Simulation summary

aqueous [YCl2(OH)(H2O)4], pentagonal bipyramidal, singlet / B3LYP-D4/C-PCM with no outer waters / d(O–H) of the most positively charged hydrogen 0.971 Å / zero-point vibrational energy (ZPVE) 285.6 kJ/mol / Y coordination number 7